orthorhombic tridymite (SiO2) in C2221, (110) surface, 4.4 Å film | HSE06@PBE | calculated energy band gap 7.37 eV [experiment: bulk SiO2 (phase not stated): band gap 9.0 eV (300 K)]
PtSn, (10-10) thin film, roughly 7 angstroms thick | DFT-PBEsol | calculated energy band gap 0.00 eV